Calculated properties

gas-phase dissociative electron attachment e⁻ + SiH2=NH → SiH2 + NH⁻, parent molecule: silanimine by r2SCAN-D4//ωB97X-D3(BJ) (remark: not checked against measurements) → thermochemical threshold at 0 K 4.41 eV
surface step cyclo[CH(SiCl2)CHCHCHCH]* → (Cp)* + SiCl2* on the Ru/Si-terminated CsCl-type RuSi(110) surface by optB88-vdW//rev-vdW-DF2 (remark: not checked against measurements) → energy of reaction with all species adsorbed separately 0.36 eV
amorphous indium gallium zinc oxide with an atomic ratio of In:Ga:Zn = 1:3:6, O atom (bonded to 1 In, 1 Ga and 1 Zn; 3.07 Å from the defect) at an O vacancy holding one H (charge -1; as H on metal; the missing O was bonded to 1 In, 1 Ga and 2 Zn; nearest metals Ga at 1.9 Å, Zn at 2.0 Å, Zn at 2.3 Å, In at 2.9 Å and Zn at 3.5 Å) by DFT (r2SCAN) (remark: such values missed their lab check; a learned potential made the glass; it may ionize in a larger cell; metals trap two of the electrons, and in HSE06 such forms are almost never as stable as charge +1) → ¹⁷O QCC (C_Q) 4.59 MHz, electric-field-gradient (EFG) asymmetry η 0.61
Si(100)-(2×1), with one Cl on each dimer atom, etch step (*Si)2(*SiCl)Si• + CHF3(g) → (*Si)2(*SiCl)SiF + CHF2(g) (the dangling bond taking F from CHF3), 1.18 nm² cell by transition-state theory on r2SCAN+rVV10 (remark: this method missed its lab check on barriers; semilocal DFT tends to lower or remove radicals' barriers) → decadic logarithm of the barrier-crossing frequency per vacant site in s⁻¹ from the gas at 1 Torr and 25 °C -9.5, decadic logarithm of the barrier-crossing frequency per vacant site in s⁻¹ from the gas at 1 Torr and 250 °C -4.2, decadic logarithm of the barrier-crossing frequency per vacant site in s⁻¹ from the gas at 1 Torr and 600 °C -1.1, common logarithm of the rate coefficient in s⁻¹ for crossing the barrier from the adsorbed state at 25 °C -1.9, common logarithm of the rate coefficient in s⁻¹ for crossing the barrier from the adsorbed state at 250 °C 4.3
β-Si3N4(0001) with mixed NH2 (6.0 per nm²) and NH (6.0 per nm²) termination, reaction Ru(chd)(CO)3 → Ru(chd)(CO)2* + CO (neutral ligand's displacement; chd = 1,3-cyclohexadiene), 1.50 nm² cell by r2SCAN+rVV10 (remark: not checked against measurements) → adsorption energy of the reactant before it reacts (negative values mean binding) -0.59 eV, reaction energy with both reactants and products at infinite separation 0.49 eV, energy of reaction from isolated reactants to isolated products, at the best site identified 0.39 eV, reaction energy ΔE, separated reactants → adsorbed products (before desorption) 0.36 eV, desorption energy of the gaseous product 0.13 eV
α-cristobalite SiO2(101) with 4.9 single silanols per nm², O atom (in C6H20HfN3O3Sn; bonded to Hf and Sn; accepting an H bond from O) of the adsorbed product of the step Sn-O-H* + Hf(NMe2)4 → Sn-O-Hf(NMe2)3* + HNMe2 (earlier: SnCl4 binds at O-H and loses Cl as HCl, then H2O replaces the grafted group's Cl with OH, releasing HCl (three times)), coverage 0.61 per nm² by r2SCAN+rVV10 (remark: the product may have lower forms) → d_O-Hf 1.95 Å, d_O-Sn 2.09 Å, H···A hydrogen-bond length (accepted from O) 1.53 Å, vertical distance above the highest heavy atom of the adsorbate-free surface 1.0 Å
bare Cu(100) substrate, ordered monolayer of the phosphonic acid C8H19O3P (R-PO(OH)2 → RPO3H* + ½ H2, R = octyl), 4.51 molecules per nm², 2 per cell by rev-vdW-DF2 (remark: this kind of calculation missed its lab check; such changes were mostly too negative) → work function change upon coating -0.85 eV
non-crystalline Ga-Zn oxide of metal composition Ga:Zn = 5:1, Ga atom (bonded to 5 O; 3.93 Å from the defect) at an O vacancy (charge +2; the missing O was bonded to 3 Ga and 1 Zn; nearest metals Ga at 1.9 Å, Zn at 2.4 Å, Ga at 2.4 Å, Ga at 2.5 Å and Ga at 3.2 Å) by DFT (r2SCAN) (remark: such values missed their lab check; a learned potential made the glass) → ⁷¹Ga quadrupolar coupling constant C_Q -27.0 MHz, electric-field-gradient (EFG) asymmetry η 0.27
antipolar orthorhombic Pbca Hf0.5Zr0.5O2 with cation fractions of 3.12% scandium and 3.12% tantalum, stress-free, one quasi-random Hf15Zr15ScTaO64 cell by DFT (PBEsol) (remark: not checked against measurements) → shortest pseudocubic lattice parameter 5.000 Å, middle pseudocubic lattice parameter 5.054 Å, pseudocubic long-axis length 5.226 Å
elementary step Co(CO)(NO)* → Co(CO)* + NO* on CoAl(110) with mixed Al/Co termination by r2SCAN+rVV10//rev-vdW-DF2 (remark: this method puts whole depositions too far uphill; the energy of spin polarization is rev-vdW-DF2's; the slab's lower magnetic state isn't used) → energy of reaction with all species adsorbed separately 0.57 eV
H-covered AlN(0001), neutral Ga atom on Al's site, H on three top atoms in four, 1.00 nm² cell by r2SCAN+rVV10 (remark: its k-points omit Γ, so the gap may be too wide) → highest occupied level of the slab (with Ga in the top atomic layer (a covered site), relative to vacuum) -8.06 eV, lowest unoccupied level of the slab (with Ga in the top atomic layer (a covered site), relative to vacuum) -3.99 eV, highest occupied level of the slab (with Ga in the top atomic layer (a threefold site), relative to vacuum) -8.14 eV, lowest unoccupied level of the slab (with Ga in the top atomic layer (a threefold site), relative to vacuum) -4.58 eV
bare Pt(111), one impact of a neutral 6.8 eV Xe atom, incident at 30° from the normal, on a line that passes 1.34 Å from Pt at the top and 1.09 Å from Pt at the top, slab at 0 K, at the moment of the greatest force on the projectile by RPBE on r2SCAN geometries (remark: not checked against measurements; one trajectory, not a mean) → potential energy change ΔE_pot from the resting slab and far-off projectile 3.94 eV
a-InGaZnO (In:Ga:Zn = 2:3:1) with one O atom replaced by F, mean over 3 sites with 2 In + 1 Ga around the defect's anion, Fermi level at the conduction band minimum, against ½F2 and ½O2 by hybrid DFT (HSE06) (remark: a learned potential made the glass; not checked against measurements) → charged-state formation energy (q = +1) -0.72 eV
zinc blende GaN with Yb on 16.7% of the cation sites, stress-free, one quasi-random Ga40Yb8N48 cell by DFT (r2SCAN) (remark: not checked against measurements) → a-axis lattice constant 4.607 Å
P on Si's site with added H near the interface of SiO2 on Si(001), 3.7 Å into the Si from interface 1 by DFT (r2SCAN) (remark: one site in one model; not checked against measurements) → binding energy Eb with respect to a free H atom (EF at Si mid-gap, Eb > 0 if bound) 1.54 eV, Eb vs. free H atom (EF = EC of Si, positive if bound) 1.92 eV
the gas-phase dissociation HfFCl3 → HfCl3 + F by r2SCAN-D4//ωB97X-D3(BJ) (remark: not checked against measurements) → 0 K bond dissociation energy 6.86 eV